rutile TiO2 with 2 La for Ti and 2 F for O in 8 formula units, lowest arrangement found, stress-free, space group P1, the ideal rutile cell's axes a ≤ b, single domain at 0 K and fixed strain
functional: DFT-LDA
remark: the same calculation in r2SCAN+rVV10 missed its lab check; the rutile cell is partly reconstructed; undoped rutile TiO2 comes out much too soft
smallest principal component of the static permittivity tensor: 12.9
median eigenvalue of the static permittivity tensor ε_s: 37.3
maximum principal static relative permittivity: 39.7

SO2 + F channel of gas-phase SO2F dissociation
functional: ωB97M-V//ωB97X-D3(BJ)
remark: not checked against measurements
0 K bond dissociation energy: 1.78 eV

O vacancy near the interface, SiO2 on Si3N4, 2-coordinated site (all Si) in amorphous Si3N4, 0.4 Å away from interface 2
functional: DFT (r2SCAN)
remark: one site in one model; one charge is only metastable; the glass itself may hold the carrier; the same calculation in HSE06 missed its lab check
E(+2/0) − E_V, with E_V of amorphous Si3N4: -0.09 eV
E(+1/0) − E_V, with E_V of amorphous Si3N4: -0.47 eV

a Si dangling bond (backed by three Si) near the interface of nitrided SiO2 on Si(001), 1.4 Å into the Si from interface 1
functional: hybrid DFT (HSE06)
remark: one site in one model; one charge is only metastable; this method failed its lab check
vertical CTL (+1 → 0) referenced to the Si VBM: 0.26 eV
E(q = 0, geometry of q = +1) − E(q = 0, relaxed geometry): 0.33 eV
mass-weighted distortion ΔQ (+1/0): 2.6 amu^½ Å

amorphous HfO2 with an initial OH density of 6.7 × 10¹⁴ cm⁻², after adsorbing 0.8 × 10¹⁴ HCl cm⁻², removal of one surface atom as H2O(g), A = 1.20 nm² per surface cell
functional: r2SCAN+rVV10
remark: not checked against measurements; a rebuilt layer, which a real surface needn't reach; an upper bound; one patch of a glass that a learned potential made
lowest removal energy found among the sites, with any ligands supplied by the surface: 1.60 eV

an adlayer of C2H5 on Al-terminated γ-TiAl(110), 1.37 nm² cell
functional: rev-vdW-DF2
remark: the surface itself rearranges
work function for an areal density of 6.6 adsorbates per nm²: 4.17 eV
adsorbate Bader charge, averaged over the adlayer, at 6.6 adsorbates/nm²: -0.75 e

FSG (SiOF) with 7 at.% F (modeled as Si36F8O68), reaction Si-O + HF → Si-F + H-O of one molecule with one Si-O bond, precursor state, intact molecule beside a representative 1.63 Å bond in a 130° Si–O–Si bridge, target Si bound to 4 O, departing O to 2 Si
functional: r2SCAN+rVV10
remark: the glass is a bond-switching model
Si–O distance (attacked atom to leaving atom): 1.62 Å
separation between the Si under attack and the incoming molecule's F: 3.42 Å
distance between the attacking molecule's fluorine and the transferring hydrogen: 0.97 Å
O(leaving)–H(transferred) distance: 2.92 Å

ZrSiO4 (I41/amd), vacancy of Zr, charge +1, spin 1/2, about C1 symmetry, nucleus: Zr with 8 O at 2.00 to 2.38 Å, 2.38 Å from the atom with the most spin
functional: hybrid DFT (HSE06)
remark: the state is in doubt; the sign means little, as η is near 1
C_Q(⁹¹Zr): -42.6 MHz
η: 0.94

the aqueous conversion of [TaO(OH)4(H2O)]⁻ (distorted octahedral, singlet) to [Ta(OH)6]⁻ (octahedral, singlet), balanced by liquid water
functional: r2SCAN-D4/SMD//B3LYP-D4 with no outer waters
remark: not checked against measurements
standard Gibbs free energy change at 25 °C: -2.7 kJ mol⁻¹

the gas-phase reaction Si(NCO)4 + H2O → Si(NCO)3(OH) + HNCO
functional: r2SCAN-D4//PBE0-D3(BJ)
remark: not checked against measurements
heat of reaction at 298 K (ΔH, negative if exothermic): -17.6 kJ mol⁻¹

the gas-phase dissociation SnF2(OH)⁺ → SnF(OH) + F⁺
functional: ωB97M-V//ωB97X-D3(BJ)
remark: not checked against measurements
ΔE_diss(0 K): 10.72 eV

cubic YSn3
functional: RPBE
remark: not checked against measurements; the phonons aren't converged
electron-phonon coupling parameter: 1.11
λ_tr: 1.14
ω_log: 7.18 meV

sublimation 1/2 Ta2(NEt2)4Cl6(s) → TaC8Cl3H20N2(g), crystal of discrete molecules packed in P-1, 2 f.u. in the primitive cell
functional: PBE0-D4//rev-vdW-DF2
remark: the same calculation in rev-vdW-DF2 missed its lab check on differences between like compounds
static-lattice sublimation energy: 108.6 kJ mol⁻¹
sublimation enthalpy at 298 K, estimated as the static lattice energy magnitude minus 2RT: 103.6 kJ mol⁻¹

non-polar orthorhombic (Pbcn) HfO2 with Al on 12.5% of the cation sites and compensating vacancies on 3.12% of the O sites, with the dopants filling adjacent cation planes in turn, normal to the polar phase's c axis, fully relaxed Hf28Al4O62 supercell
functional: DFT (PBEsol)
remark: not checked against measurements
pseudocubic lattice parameter, shortest axis: 4.894 Å
intermediate pseudo-cubic cell parameter: 5.120 Å
pseudocubic long-axis length: 5.623 Å

cubic InP (F-43m, No. 216), In-site Sb at the (111) ISF, in the q = 0 charge state
functional: r2SCAN (VASP)
Bader charge on Sb at the site closest to the fault plane: 0.8 e
distance from Sb on the site closest to the fault plane to its nearest P neighbor: 2.700 Å
off-center displacement of Sb at the site closest to the fault plane: 0.03 Å
QTAIM charge of Sb at a site remote from the fault: 0.8 e
shortest nearest-neighbour distance d(Sb–P) at a site remote from the fault: 2.696 Å
Sb off-site displacement (far from the fault plane): 0.01 Å

the reaction CH3CH(CH2)NCHCNC(CH2)CH2* → CH3CH(CH)NCHCNC(CH2)CH2* + H* on Ni(111)
functional: rev-vdW-DF2
C-H separation at the saddle point for the dissociating bond: 1.68 Å
magnitude of the imaginary frequency at the transition state in the rigid-slab approximation: 842 cm-1
net Bader charge of the adsorbate at the transition state: -1.24 e
ΔE_ZPE‡ for the forward reaction: -0.14 eV

the reaction SiClOCH(CH2N(CH3)2)(CH3)* → dmap* + SiCl* on Si-terminated NiSi2(111), dmap: 1-dimethylamino-2-propoxide
functional: rev-vdW-DF2
O-Si separation at the saddle point for the dissociating bond: 2.43 Å
magnitude of the imaginary frequency at the transition state in the rigid-slab approximation: 128 cm-1
net Bader charge of the adsorbate at the transition state: -0.80 e
ΔE_ZPE‡ for the forward reaction: -0.01 eV

surface reaction Al(CH3CH(CH2)CH3)[MeC(NMe)2]* → Al(CH3CH(CH2)CH3)* + MeC(NMe)2* on IrAl(110) terminated by Al and Ir, Me-amd: N,N'-dimethylacetamidinate
functional: r2SCAN+rVV10//rev-vdW-DF2
remark: the same calculation in rev-vdW-DF2 missed its lab check
E_a from the adsorbed reactant: 0.73 eV

AlMe2Cl adsorbed on bare wurtzite ZnO(10-10), coverage 0.75 per nm², intact
functional: r2SCAN+rVV10
remark: at best metastable, as a reacted form is lower in r2SCAN+rVV10
E_def,surf: 0.53 eV
deformation energy of the adsorbate: 0.73 eV
ΔE_int of the deformed adsorbate and slab: -4.12 eV
ΔE_c,nl on adsorption (nonlocal dispersion term): -0.40 eV

gaseous SiH4
functional: PBE0-D3(BJ)
Si-H bond distance, center to ligand: 1.484 Å
central Si atomic charge from intrinsic atomic orbitals: 0.46 e
Bader charge of the central Si atom: 2.68 e

monoclinic ZrO2 (P21/c), C on O's site next to a vacancy of O, charge +1, spin 1/2, on the O site with 4 Zr at a mean 2.21 Å and the O site with 3 Zr at a mean 2.09 Å, about C1 symmetry, nucleus: Zr with 6 O at 2.06 to 2.32 Å and 1 C at 2.39 Å, 2.39 Å from the atom with the most spin
functional: DD-PBE0 on HSE06 geometries
remark: this charge is never the stable one; the sign means little, as η is near 1
C_Q(⁹¹Zr): 26.7 MHz

the gas-phase dissociation NiS⁻ → Ni + S⁻
functional: ωB97M-V//ωB97X-D3(BJ)
remark: not checked against measurements; a ground state's spin is unsure
ΔE_diss(0 K): 3.08 eV

rutile GeO2, Si at the Ge position complexed with an O monovacancy, charge +2, atom: Ge with 5 O at 1.77 to 1.87 Å, 2.1 Å from the defect
functional: r2SCAN ΔSCF
remark: such values missed their lab check
Ge 2p core-electron binding energy shift (ΔCEBE) relative to the pristine lattice: 1.00 eV
Ge 2p initial-state CLS vs. defect-free bulk: 1.08 eV
final-state contribution to the Ge 2p core-level shift relative to the perfect crystal: -0.08 eV

third intermediate in the aqueous cleavage of the Si-N bond of Si(OH)3-N(SiH3)2 (a cluster model of silicon nitride) by two HF, 3 further explicit waters, etchant at 1 mol/L, its parts already together, associative path; at this point: adduct
functional: ωB97M-V/SMD//B3LYP-D4
Wiberg bond order (WBO) of the silicon–nitrogen bond to the leaving group: 0.42
net atomic charge of the silicon centre from intrinsic atomic orbitals: 1.90 e
IAO charge on the leaving N: -1.09 e
new-bond Si–F Wiberg index: 0.59

non-resonant production of the Y⁺/S⁻ ion pair by electron impact on gaseous YS
functional: ωB97M-V//ωB97X-D3(BJ)
remark: not checked against measurements; a ground state's spin is unsure; spin-contaminated
thermodynamic threshold energy at 0 K: 9.17 eV

c-C(CC)CCCHCHCH/Mo(321)
functional: rev-vdW-DF2
remark: this method missed its lab check
formation energy relative to CH4(g) and H2(g): 6.71 eV

monolayer MoTe2 with an adsorbed Cu_6 cluster, non-reacted adsorption configuration
functional: r2SCAN+rVV10
remark: this method missed its lab check
energy of the heaped or upright form less the flat-lying form: -0.13 eV

cubic zinc-blende GaN with 25% of the cations substituted by Mg and 12.5% by Ta, zero stress, one Ga30Mg12Ta6N48 special quasirandom structure (SQS)
functional: DFT-LDA
remark: not checked against measurements
a: 4.551 Å

amorphous In-Ga-Zn oxide (In:Ga:Zn = 3:2:1), In atom (bonded to 5 O; 3.19 Å from the defect) at interstitial H (charge -1; as H on metal; nearest metals In at 1.9 Å, In at 1.9 Å, Zn at 2.7 Å, In at 3.2 Å and In at 3.3 Å)
functional: HSE06 on r2SCAN geometries
remark: such values missed their lab check, which had only other elements; a learned potential made the glass; usually not the lowest form at this charge
¹¹⁵In C_Q: 183 MHz

amorphous SiO2 with 4.1×10¹⁴ OH/cm², tetrakis(tert-butoxo)hafnium adsorbed on a full inhibitor layer of acetic acid (bound by AcOH + OH* → C2H3O2* + H2O; 3.4 per nm²), surface cell area 1.45 nm², p = 10 Pa
functional: transition-state theory on HSE06-D3(BJ)//r2SCAN+rVV10
remark: not checked against measurements; one patch of a glass that a learned potential made; the slab has a lower form; with estimated vibrations
base-10 logarithm of the equilibrium fractional coverage of the intact adsorbate at 250 °C, without reactions: -7.9

cubic Y2O3 (Ia-3), Li on Y's site, on the 8a site with 6 O neighbours at a mean 2.28 Å
functional: hybrid DFT (HSE06)
remark: the host's gap may be too narrow
(+/2+) thermodynamic transition level above the valence band edge: 1.14 eV
(+/2+) thermodynamic transition level below the conduction band edge: 4.52 eV

Al-substituted anatase TiO2 with 2 Al on the Ti sublattice and 1 vacancy on the O sublattice per 8 f.u., lowest arrangement found, (101) film at 0% biaxial strain, space group P-1, the ideal anatase cell's axes, single domain at 0 K and fixed strain
functional: DFT (PBEsol)
remark: the same calculation in r2SCAN+rVV10 missed its lab check; the anatase cell is partly reconstructed; for one orientation of the dopants
relative permittivity normal to the film between −1 and +1 MV/cm: 15.6
induced OOP polarization at a bias field of 1 MV/cm: 1.29 μC/cm2
dielectric energy storage density under a field of 1 MV/cm perpendicular to the film: 0.65 J/cm³